Computed values

Task: estimate the optB88-vdW//rev-vdW-DF2 result for the reaction H2O* + I* → HI* + OH* on Si-terminated CoSi2(111) (remark: the same calculation in rev-vdW-DF2 missed its lab check; no saddle, and the path may rise further; the top lies below the separated reactants or products).
Answer: barrier along the proposed path, relative to the separately adsorbed reactants 0.54 eV

Q: What does rev-vdW-DF2 give for the Al(CH₃)₂* + TiCl₄* ⟶ Al(CH₃)₂Cl* + TiCl₃* step at the Al-terminated γ-TiAl (110) slab (remark: this method missed its lab check; only an estimate, as no saddle converged)?
A: The ETS − EIS, with the reactants adsorbed separately as the initial state is 0.39 eV.

Q: What does PBEsol on rescaled r²SCAN geometries give for a substrate-free layer, 4.04 nm thick, parallel to the (100) plane of Ir (Fm3̄m) (21 atomic layers) (remark: not checked against measurements)?
A: The energy per atom relative to the bulk crystal at 0 K is 0.144 eV atom⁻¹ and the effective surface energy γ_eff at 0 K (excess energy per nominal area) is 3.30 J/m².

Q: What does rev-vdW-DF2 give for SiHMe3 adsorbed on bare NiAl(110) (coverage 1.08 per nm², intact) (remark: the same calculation in r2SCAN+rVV10 missed its lab check)?
A: The adsorption energy (negative if bound) is -0.49 eV.